## NbMo3Se6Te2 (space group P1), Sb substituting for Se (site 1 of 6), 1 in 12
r2SCAN+D3(BJ)-ATM results
remark: doubtful: it includes the strain energy of another functional's geometry
substitutional energy: 1.80 eV